- rhombohedral SrZr₄(PO₄)₆ (R3̄), strontium vacancy defect (VSr), at the chemical potential limit most favorable to the defect: r2SCAN with HSE06 band edges (remark: further charges may be stable) defect formation enthalpy with the Fermi energy at midgap -0.63 eV
- olivine-type Mg₂SiSe₄, phosphorus substituting for silicon (PSi), at the chemical potential limit most favorable to the defect: r2SCAN with HSE06 band edges (remark: further charges may be stable) defect formation enthalpy with the Fermi energy at midgap 1.09 eV
- monoclinic GeIrSe (P2₁), chlorine substituting for selenium (ClSe), 2a site (0.34, 0.26, 0.94), most favorable growth conditions for the defect: r2SCAN with HSE06 band edges defect formation enthalpy with the Fermi energy at midgap 1.06 eV
- triclinic Ca₄P₆O₁₉ (P1̄), dysprosium substituting for calcium (DyCa), most favourable growth environment for this defect, position 2i, (x, y, z) = (0.1, 0.65, 0.33): r2SCAN with HSE06 band edges defect formation enthalpy with the Fermi energy at midgap 0.59 eV